First-principles data

r2SCAN with a full core hole gives an O atom (neighbours Ga at 1.89 Å (which has 4 O), Zn at 1.97 Å (4 O), In at 2.13 Å (5 O), In at 2.21 Å (5 O); 2.91 Å from the defect) at an O vacancy (charge +2; the missing O was bonded to 1 In, 1 Ga and 2 Zn; nearest metals Zn at 2.1 Å, In at 2.5 Å, Ga at 2.6 Å, Zn at 2.7 Å and Zn at 3.5 Å) in amorphous In-Ga-Zn-O (In:Ga:Zn = 4:2:3) (remark: such values missed their lab check; a learned potential made the glass; includes a lasting rearrangement of the glass) a ΔE_onset (O K-edge XAS, relative to the same atom without the defect) of 0.98 eV and a centre-of-gravity shift of the O K-edge absorption spectrum with respect to the same atom in the defect-free cell of 0.13 eV.

r2SCAN with half a core hole predicts that an O atom (neighbours Ga at 1.86 Å (which has 4 O), Ga at 2.08 Å (4 O), In at 2.13 Å (5 O), In at 2.47 Å (6 O); 2.46 Å from the defect) at an O vacancy (charge 0; the missing O was bonded to 1 In and 2 Ga; nearest metals In at 1.8 Å, Ga at 1.8 Å, Ga at 2.7 Å, Ga at 3.0 Å and In at 3.6 Å) in non-crystalline In-Ga oxide of metal composition In:Ga = 2:1 (remark: such values missed their lab check; a learned potential made the glass; the structure isn't a minimum in HSE06; it may ionize in a larger cell) has a ΔE_onset (O K-edge XAS, relative to the same atom without the defect) of -0.24 eV and a centre-of-gravity shift of the O K-edge absorption spectrum with respect to the same atom in the defect-free cell of -0.31 eV.

LAK with a full core hole on r2SCAN geometries predicts that an O atom (neighbours Ga at 1.78 Å (which has 4 O), Ga at 1.79 Å (5 O); 2.93 Å from the defect) at an O vacancy (charge 0; the missing O was bonded to 3 Ga; nearest metals Ga at 1.4 Å, Ga at 1.5 Å, Ga at 2.1 Å, Ga at 3.2 Å and Ga at 3.3 Å) in amorphous Ga-Zn oxide (Ga:Zn = 5:1) (remark: such values missed their lab check; a learned potential made the glass) has a ΔE_onset (O K-edge XAS, relative to the same atom without the defect) of -1.48 eV and a centre-of-gravity shift of the O K-edge absorption spectrum with respect to the same atom in the defect-free cell of -0.19 eV.

LAK with a full core hole on r2SCAN geometries gives an O atom (neighbours Ga at 1.88 Å (which has 4 O), Zn at 1.92 Å (3 O), In at 2.06 Å (4 O); 2.83 Å from the defect) at an O vacancy (charge +2; the missing O was bonded to 2 In and 1 Zn; nearest metals In at 2.2 Å, In at 2.3 Å, Zn at 2.5 Å, Zn at 2.9 Å and Ga at 3.5 Å) in amorphous In-Ga-Zn-O (In:Ga:Zn = 2:1:2) (remark: such values missed their lab check; a learned potential made the glass) a ΔE_onset (O K-edge XAS, relative to the same atom without the defect) of 0.02 eV and a centre-of-gravity shift of the O K-edge absorption spectrum with respect to the same atom in the defect-free cell of -0.08 eV.

r2SCAN with half a core hole predicts that an O atom (neighbours Zn at 1.84 Å (which has 3 O), Ga at 1.85 Å (4 O), Zn at 1.89 Å (3 O); 2.8 Å from the defect) at an O vacancy (charge +2; the missing O was bonded to 1 In and 3 Zn; nearest metals In at 2.2 Å, Zn at 2.3 Å, Zn at 2.4 Å, Zn at 2.5 Å and Ga at 3.6 Å) in amorphous InGaZnO4 of low density (5.24 g/cm³) (remark: such values missed their lab check; a learned potential made the glass; includes a lasting rearrangement of the glass) has a ΔE_onset (O K-edge XAS, relative to the same atom without the defect) of -0.06 eV and a centre-of-gravity shift of the O K-edge absorption spectrum with respect to the same atom in the defect-free cell of 0.07 eV.

r2SCAN with a full core hole predicts that an O atom (neighbours Ga at 1.88 Å (which has 5 O), Ga at 2.08 Å (5 O), In at 2.17 Å (5 O), In at 2.34 Å (5 O); 1.56 Å from the defect) at an O vacancy (charge +2; the missing O was bonded to 2 In and 1 Ga; nearest metals Ga at 2.0 Å, In at 2.1 Å, In at 2.5 Å, In at 3.0 Å and In at 3.2 Å) in non-crystalline In-Ga oxide of metal composition In:Ga = 1:2 (remark: such values missed their lab check; a learned potential made the glass) has a ΔE_onset (O K-edge XAS, relative to the same atom without the defect) of 0.28 eV and a centre-of-gravity shift of the O K-edge absorption spectrum with respect to the same atom in the defect-free cell of -0.02 eV.

r2SCAN with a full core hole predicts that an O atom (neighbours Ga at 1.83 Å (which has 4 O), Zn at 1.97 Å (5 O), In at 2.05 Å (5 O); 3.6 Å from the defect) at an O vacancy (charge 0; the missing O was bonded to 2 Ga and 2 Zn; nearest metals Ga at 1.3 Å, Zn at 1.8 Å, Zn at 2.0 Å, Ga at 2.4 Å and Ga at 3.2 Å) in amorphous In-Ga-Zn oxide (In:Ga:Zn = 1:2:1) (remark: such values missed their lab check; a learned potential made the glass; includes a lasting rearrangement of the glass) has a ΔE_onset (O K-edge XAS, relative to the same atom without the defect) of -0.06 eV and a centre-of-gravity shift of the O K-edge absorption spectrum with respect to the same atom in the defect-free cell of -0.04 eV.

r2SCAN with a full core hole predicts that an O atom (of a hydroxyl; neighbours In at 2.11 Å (which has 6 O), In at 2.29 Å (6 O), In at 2.38 Å (6 O); H at 0.980 Å; 0.98 Å from the defect) at interstitial H (charge +1; as a hydroxyl; nearest metals In at 2.4 Å, In at 2.6 Å, In at 2.7 Å, Ga at 2.8 Å and Ga at 2.8 Å) in amorphous In-Ga-Zn oxide (In:Ga:Zn = 4:1:1) (remark: such values missed their lab check; a learned potential made the glass; includes a lasting rearrangement of the glass) has a ΔE_onset (O K-edge XAS, relative to the same atom without the defect) of 1.94 eV and a centre-of-gravity shift of the O K-edge absorption spectrum with respect to the same atom in the defect-free cell of 1.09 eV.

r2SCAN with a full core hole predicts that an O atom (neighbours Ga at 1.86 Å (which has 4 O), Ga at 1.86 Å (5 O), Zn at 2.21 Å (4 O), Zn at 2.27 Å (5 O); 2.61 Å from the defect) at an O vacancy (charge +2; the missing O was bonded to 2 Ga and 1 Zn; nearest metals Zn at 1.5 Å, Ga at 2.1 Å, Ga at 2.9 Å, Zn at 3.1 Å and Ga at 3.3 Å) in non-crystalline Ga-Zn oxide of metal composition Ga:Zn = 1:1 (remark: such values missed their lab check; a learned potential made the glass; includes a lasting rearrangement of the glass) has a ΔE_onset (O K-edge XAS, relative to the same atom without the defect) of -0.29 eV and a centre-of-gravity shift of the O K-edge absorption spectrum with respect to the same atom in the defect-free cell of -0.28 eV.